Computed values

hexagonal InN3Y4 [P63/mmc] was studied in DFT (r2SCAN), where its field gradient Vzz (In) equals -32.1 ×10²¹ V/m², its field gradient's asymmetry (In) equals 0.00, its quadrupole coupling size (In) equals 599 MHz and its highest NQR line (In) equals 99.9 MHz.